compound  space group  theory  min(E_non-FM) − EFM [meV per magnetic atom]
MnAl3Sb3Se  R3m  HSE06 hybrid DFT  -22
magnesium cobalt manganese oxide MgCo2MnO6  R3  r2SCAN+U  -8
Y7ZrW4N16  P-1  r2SCAN meta-GGA  -13
cesium iron oxide CsFeO2  I-42d  r2SCAN+U  -344
copper palladium oxide CuPd4O5  C2/c  r2SCAN+U  -21
copper ruthenium oxide CuRuO2  P2_1/m  r2SCAN+U  -1